crystal & space group & theory & absorptive part of the interband relative permittivity at 0.5 eV & absorptive part of the interband relative permittivity at 0.75 eV & absorptive part of the interband relative permittivity at 1 eV & absorptive part of the interband relative permittivity at 1.25 eV & absorptive part of the interband relative permittivity at 1.5 eV & absorptive part of the interband relative permittivity at 2 eV \\
\hline
La$_3$Ni$_8$In & R3m, rhombohedral & DFT-r2SCAN & 66 & 45 & 49 & 40 & 27 & 26 \\
BaLa$_5$P$_6$ & C2/m, monoclinic & r²SCAN+rVV10 & 5.9 & 4.4 & 6.3 & 7.0 & 6.8 & 5.9 \\